Calculated properties

At the r2SCAN+rVV10 level, Ti(NMe2)4 adsorbed on bare hexagonal La2O3(0001) (not dissociated, surface concentration 0.83E14 cm-2) shows a deformation energy of the substrate of 0.35 eV, a molecular deformation energy on adsorption of 1.52 eV, an adsorbate-surface interaction energy E_int at the adsorbed geometry of -3.90 eV and a non-local dispersion part of the adsorption energy of -1.00 eV.

According to r2SCAN+rVV10, pyridine adsorbed on fluorinated monoclinic ZrO2(001), with 7.5 bridging F per nm² (coverage 0.93 per nm², intact) has a deformation energy of the substrate of 0.26 eV, a molecular deformation energy on adsorption of 0.02 eV, an adsorbate-surface interaction energy E_int at the adsorbed geometry of -1.81 eV and a non-local dispersion part of the adsorption energy of -0.37 eV.